- AlFeBi2O6 (P4/mmm, no. 123), 3 GPa: PBE (remark: doubtful) total magnetic moment per atom 0.25 μB/atom